Computed values

Crystal; Space group; System; Functional; Remark; Result; expt.
B3CGa4Zr8; R-3m, #166; -; DFT-PBEsol; -; ΔE_f -0.6 eV per atom; -
polonium monosulfide; P1, #1; Vac_Po (q = 0) (1-fold site), 24-atom host supercell; DFT-PBEsol; doubtful: a label or description may not fit the structure that was computed; avg. 1NN radial relaxation around the defect (+ outward, − inward) -0.356 Å; -
HfTiNi4; F-43m; neutral Ni vacancy, 24-atom cell; MS0; -; DOS near E_F (about ±0.4 eV) 0.933 states/eV per atom; -
Co3Al4; R3m; (11-20) surface, 4.1 Å film; DFT-r2SCAN; doubtful; workfunction 4.3 eV; -
Ag6CaSr2; P6/mmm, #191; -; DFT-r2SCAN; -; "cell parameter a 8.224 Å; cell length c 3.943 Å; calculated density 6.202 g/cm³; mean nearest-neighbour (NN) spacing 2.941 Å; shortest interatomic distance d_min 2.723 Å"; -
alpha-molybdenum(VI) oxide; Pnma, #62; Li_Mo, with 25% lithium; SCAN+rVV10; -; "computed maximum bandgap in the neighbourhood of the Fermi energy 1.284 eV; computed energy gap between occupied and unoccupied states 1.284 eV"; undoped MoO3 (Pnma): band gap = 2.9 eV (direct)
GaI5Na4; C2/m, #12; -; N12; -; CBM effective mass 0.61 m_e; -
BaCe2ZnS5; I4/mcm; -; vdW-DF2; -; "computed maximum bandgap in the neighbourhood of the Fermi energy 1.021 eV; computed energy gap between occupied and unoccupied states 0.000 eV"; -
ordered PtS1.25Te0.75; Pm, #6; Vac_S (q = 0) (site 5 of 5), 24-atom host supercell; r2SCAN+rVV10; -; DOS near E_F (about ±0.4 eV) 0.289 states/eV per atom; -
CoGe2Ni3Si2; Amm2, #38; Pt_Co, site fraction 1/4; DFT-PBEsol; -; substitution energy -0.1 eV; -
InGa2P2Sb; Imm2; -; r2SCAN+rVV10; -; computed direct band gap 0.516 eV; -
L12 FePd3; Pm-3m; Sc substituting for Fe, 1 in 8; DFT-PBEsol; -; "DOS near E_F (about ±0.4 eV) 0.976 states/eV per atom; spin polarization near E_F -40.48 %; net spin magnetic moment per cell 29.4 μ_B; maximum spin magnetic moment on a single atom 3.313 μ_B"; -
AuPd5V2; I4/mmm, #139; -; HSEsol; "not the ground state; doubtful: it includes the strain energy of another functional's geometry"; VPd3–VAu3 mixing energy (Pm-3m endmembers as reference) -52.91 meV per atom; -
ordered HgS0.25Se0.75; Pmm2, #25; P_Se (site 1 of 2), site fraction 1/12; DFT-HSE06; doubtful: it includes the strain energy of another functional's geometry; substitution energy 1.7 eV; -
Al16Pt7Ti6; Fm-3m, #225; Pd_Pt (site 1 of 2), site fraction 1/7; PET-OMat-S (machine-learned potential); -; substitution energy 0.8 eV; -
lithium manganate(V); Pmn2_1, #31; -; r2SCAN+rVV10; -; ΔE_f -2.1 eV per atom; -
W3Mo2; R-3m; -; WC; -; DOS near E_F (about ±0.2 eV) 0.497 states/eV per atom; -
GaNSc2Zr; P4/mmm, #123; N_i (q = 0), 40-atom host supercell; DFT-HSE06; -; DOS near E_F (about ±0.4 eV) 0.388 states/eV per atom; -
ordered Zn0.25Cd0.75Se2; R-3, #148; -; DFT-PBEsol; -; CBM effective mass 0.26 m_e; -
CrMoV2(110) surface; Fm-3m, #225; 8.4 Å thick layer; DFT (LDA); -; workfunction 4.9 eV; -
BiCsF6Hg(11-20) surface; P312, #149; 6.2 Å thick layer; DFT-r2SCAN; -; EA 3.0 eV; -
HfS6SnTi; R3, #146; -; MS1; -; CBM effective mass 0.86 m_e; -
delta-tungsten mononitride; P-6m2, #187; Rh_W, site fraction 1/18; r2SCAN+rVV10; -; DOS near E_F (about ±0.4 eV) 0.427 states/eV per atom; -
LaO6OsRb2(110) surface; Fm-3m, #225; 12.1 Å thick layer; HSE12s; -; workfunction 3.9 eV; -